Simulation summary

Compound & Symmetry & Case & Method & Mean density of states in a window of roughly ±0.4 eV centred on E_F [states/eV per atom] \\
\hline
V2Ir3Pt3 & P-6m2 & neutral iridium-on-platinum antisite defect, 24-atom cell & OFR2 & 0.823 \\
MnAl12 & Im-3 & - & HSEsol & 0.231 \\
ordered Ta0.5Nb0.5C & P4/nmm & hafnium-on-niobium substitution, 1 in 8 & r²SCAN & 0.316 \\
TaMoS4 & R3m & neutral missing sulfur atom (site 2 of 4), 24-atom cell & HSE06+D3(BJ) & 0.148 \\